Computed values

compound  theory  remark  base-10 logarithm of the forward reaction rate constant in s⁻¹ at 200 °C  base-10 logarithm of the forward reaction rate constant in s⁻¹ at 300 °C  base-10 logarithm of the forward reaction rate constant in s⁻¹ at 400 °C  base-10 logarithm of the per-site reverse rate constant in s⁻¹ at 300 °C and unit coverages  log10 of the reactive sticking probability at 300 °C
decomposition of the HF adsorbate to F and H adatoms on ruthenium (0001)  harmonic transition-state theory on r²SCAN+rVV10//rev-vdW-DF2  the same calculation in rev-vdW-DF2 missed its lab check on barriers  9.6  10.0  10.3  2.4  -1.2